Computed values

scission of surface-bound CH₃N(C)CH₃ into surface-bound N(CH₃)₂ and a carbon adatom on the Al/Rh termination of RhAl(110) was studied in rev-vdW-DF2, where its stretched C-N bond length in the TS geometry (bond breaking) equals 2.51 angstrom, its TS imaginary mode frequency with a frozen slab (absolute value) equals 81 cm-1, its net charge on the adsorbate at the saddle point (Bader partitioning) equals -1.18 e and its ZPE(TS) − ZPE(reactant state) equals -0.09 eV. Within rev-vdW-DF2, the dissociation of adsorbed CH₂NH into adsorbed CH₂ and NH on Si-terminated C49 TiSi₂(021) (lattice parameters a < c < b) is found to have a stretched C-N bond length in the TS geometry (bond breaking) of 1.83 angstrom, a TS imaginary mode frequency with a frozen slab (absolute value) of 461 cm-1, a net charge on the adsorbate at the saddle point (Bader partitioning) of -1.52 e and a ZPE(TS) − ZPE(reactant state) of -0.09 eV.